Calculated properties

Ce2ZrO6 in P-3m1 (+1.6% biaxial strain in the (0001) plane) was studied in hybrid DFT (HSE06), where its calculated lowest direct bandgap equals 3.288 eV.

Within TPSS, hexagonal TiSiC2 in P63mc is found to have a calculated lowest direct bandgap of 1.007 eV.

rhombohedral ScGaN2 in R-3m was studied in DFT (r2SCAN), where its calculated lowest direct bandgap equals 3.338 eV.

tetragonal KScHf2O6 in I-42m was studied in r2SCANh, where its calculated lowest direct bandgap equals 4.601 eV.